Simulation summary

formula, space group, case, method, ΔE_f [eV]
InAl7PAs7, Cm, "neutral P-on-As antisite (site 2 of 5), 32-atom supercell, elemental reference states", DFT-PBEsol, -0.21